First-principles data

Calculations on C4H12Ag2N4O8Pt (P2_1/c) (at 0.5 GPa) with r²SCAN+D3(BJ) (remark: doubtful) yield a hole mass (harmonic mean over directions) of 0.998 m_e. Calculations on a sheet of Ge2Bi2Se5 with r²SCAN (remark: doubtful) yield a hole mass (harmonic mean over directions) of 1.024 m_e. With LDA, we obtain for Al2Te3 (I4_1md) a hole mass (harmonic mean over directions) of 0.364 m_e. Calculations on AuSr2LiO4 (P4/mmm) (+2% biaxial strain in the (001) plane, other dimensions held) with WC yield a hole mass (harmonic mean over directions) of 1.331 m_e. Calculations on C6H4FNO2 (P-1) (at 1.5 GPa) with rVV10 yield a hole mass (harmonic mean over directions) of 3.503 m_e. With r²SCAN+rVV10, we obtain for C18H16Cl2N4O2Se2 (P-1) a hole mass (harmonic mean over directions) of 4.288 m_e. Calculations on Pb3MgS4 (Cmmm) with LDA (remark: doubtful: the gap is so narrow that the bands may be inverted) yield a hole mass (harmonic mean over directions) of 0.104 m_e. Calculations on ScIn2N3 (P3m1) with rSCAN yield a hole mass (harmonic mean over directions) of 0.501 m_e. Calculations on Mg2SiO4 (C2/m) with LDA yield a hole mass (harmonic mean over directions) of 3.362 m_e. With optB86b-vdW, we obtain for MgPbS2 (P3m1) (at 8 GPa) a hole mass (harmonic mean over directions) of 0.521 m_e. Calculations on ordered Ga0.8Al0.2P0.4As0.6 (Imm2) with vdW-DF3-opt1 yield a hole mass (harmonic mean over directions) of 0.152 m_e. With PBEsol, we obtain for AlGaSTeSe (P1) (-1% biaxial strain in the (100) plane) a hole mass (harmonic mean over directions) of 0.487 m_e, a median energy of the optical transitions of 4.771 eV, an energy relative to the unstrained cell of 1.437 meV/atom and a mean in-plane stress, positive in tension of -0.770 GPa. Calculations on Sr2ZrPtO6 (I4/m) with WC (remark: doubtful) yield a hole mass (harmonic mean over directions) of 1.870 m_e. With rVV10, we obtain for C4H4O2 (P2_1) (at 1.5 GPa) (remark: doubtful: two programs disagree under rVV10) a hole mass (harmonic mean over directions) of 2.967 m_e. With r²SCAN+D3(BJ), we obtain for Sc4Se3Te3 (R-3m) a hole mass (harmonic mean over directions) of 0.332 m_e. With LDA, we obtain for ZrP2O6H2 (P-3m1) (+0.8% biaxial strain in the (0001) plane) a hole mass (harmonic mean over directions) of 1.886 m_e. With PBEsol, we obtain for HgAu2SiS3Se (Cm) (remark: doubtful: the gap is so narrow that the bands may be inverted) a hole mass (harmonic mean over directions) of 0.350 m_e. Calculations on Zn2Be2MgS5 (R3m) (-3% biaxial strain in the (10-10) plane, other dimensions held) with GAM yield a hole mass (harmonic mean over directions) of 0.635 m_e, an energy relative to the unstrained cell of 20.05 meV/atom and a mean in-plane stress, positive in tension of -5.928 GPa. With r²SCAN, we obtain for Co5Ta4P5 (I-4) (at 4 GPa) (remark: doubtful) a hole mass (harmonic mean over directions) of 2.771 m_e. Calculations on TaLaMg2O6 (R-3) (+1% uniaxial strain along [11-20]) with PBEsol (remark: doubtful) yield a hole mass (harmonic mean over directions) of 2.536 m_e. With PBEsol, we obtain for Rb2TiWN4 (I-4) (-1% biaxial strain in the (001) plane) a hole mass (harmonic mean over directions) of 0.674 m_e, an energy relative to the unstrained cell of 1.075 meV/atom and a mean in-plane stress, positive in tension of -0.950 GPa. With OFR2, we obtain for C8H10 (P2_1/c) (at 4 GPa) (remark: doubtful) a hole mass (harmonic mean over directions) of 3.702 m_e. Calculations on SnS2 (R-3m) (+1.5% biaxial strain in the (10-10) plane, other dimensions held) with rev-vdW-DF2 (remark: doubtful) yield a hole mass (harmonic mean over directions) of 1.116 m_e. Calculations on Al4CO4 (Cmc21) (+2.25% shear strain between [010] and [100]) with HSE06 (remark: doubtful) yield a hole mass (harmonic mean over directions) of 5.934 m_e.